Simulation summary

CsGdBeS3 in Cmcm, orthorhombic by r²SCAN+rVV10 -> ΔHf -1.80 eV per atom
Cs3LuV2O8 in P21/m by r2SCAN -> ΔHf -2.79 eV per atom
SrRuIrO6 in P312 by r2SCAN -> magnitude of the Ru spin magnetic moment with spin-orbit coupling 1.24 μB, magnitude of the Ir spin magnetic moment with spin-orbit coupling 0.54 μB
ScZr2P3 in Pnma, orthorhombic by r2SCAN -> bare intraband plasma frequency ħω_p 4.99 eV, minimum principal-axis bare plasma energy ħω_p,min 4.47 eV, energy of the lowest plasmon mode 18.40 eV, αs (opaque sample) 47 %, visible transmittance T_vis at a film thickness of 10 nm 43 %, spectral width of the hyperbolic regime 0.00 eV